Computed values

Cs₂RuClBr₅ [#107] was studied in GGA-PBEsol, where its C13 equals 8.83 GPa, its C33 equals 18.05 GPa, its C44 equals 7.72 GPa, its maximum local spin moment equals 1.297 μB, its Poisson's ratio (Voigt–Reuss–Hill average) equals 0.277 and its polycrystalline longitudinal sound velocity equals 2.082 km/s.